Simulation summary

## monoclinic BaSrTiS4 (P2_1/m, No. 11)
r²SCAN+rVV10 results
second-order elastic constant C46: -6.2 GPa

## C13H16N6O (P-1)
r²SCAN+rVV10 results
hole effective mass along a direction 18° from [1−11]: 2.0 m_e
hole effective mass at 19° from the b axis: 5.3 m_e
hole effective mass at 29° from the a* axis: 10 m_e

## orthorhombic CaScGa3 (Cmcm, No. 63)
r²SCAN results
heat of formation: -0.58 eV atom⁻¹

## orthorhombic La3Mg9Ag2 (Immm, No. 71)
r²SCAN results
ωp: 2.70 eV
√⟨v_F²⟩: 3.11 ×10⁵ m/s
interconnect figure of merit ρλ: 22.9 ×10⁻¹⁶ Ω m²
minimum plasma energy ħω_p: 2.48 eV
largest principal plasma frequency: 2.85 eV
resistivity–mean free path product along the best axis: 20.2 ×10⁻¹⁶ Ω m²

## Ra(H2PO2)2 (Ccce)
r²SCAN+rVV10 results
first-neighbor distance r(H–P): 1.41 angstrom
first-neighbor distance r(P–O): 1.51 angstrom
first-neighbor distance r(Ra–O): 2.85 angstrom

## monoclinic Ag5SbS6 (C2/m, No. 12)
r²SCAN results
perceptual lightness L*: 53
CIELAB a*: 7
b* (CIELAB color): -2
C*ab: 7

## tetragonal Mg4As2O (I4/mmm, No. 139)
r²SCAN results
dE_g/dP: 33.5 meV/GPa
computed volumetric deformation potential of the energy gap: -2.78 eV
computed change in the smallest direct energy gap per unit volumetric strain: -2.87 eV
K: 83.2 GPa

## cubic Sr3Ni4In4 (I-43m, No. 217)
r²SCAN results
bulk modulus: 66 GPa

## Nd3S2Br5 (Pnma)
HSE06 results
remark: 4f levels left out
computed smallest direct gap: 3.93 eV

## triclinic NaPu4O12 (P-1, No. 2)
r²SCAN+U results
first-neighbor distance r(Pu–O): 1.84 angstrom
first-neighbor distance r(Na–O): 2.38 angstrom

## monoclinic ScAs3S6 (P2_1/m, No. 11)
r²SCAN+rVV10 results
electric field gradient Vzz at Sc: 1.07 ×10²¹ V/m²
ηQ(Sc): 0.13
Sc quadrupolar coupling constant CQ (absolute value): 5.67 MHz
highest pure quadrupole resonance frequency of scandium: 1.21 MHz

## monoclinic Al2O3 (P2_1/m, No. 11)
r²SCAN shifted to the HSE06 gap results
long-wavelength index of refraction: 1.64
ε_inf: 2.70
refractive index at a wavelength of 589 nm: 1.66
static electronic birefringence: 0.023
Δn(589 nm): 0.023
Abbe no.: 73
experimental value: Al2O3 (phase not stated): refractive index = 1.76 (at 760 nm); Al2O3 (sapphire, R-3c): electronic permittivity = 3.071 (single crystal, extrapolated from visible refractive index, refractive index dispersion), size of the birefringence = 0.008 (single crystal, at 1053 nm)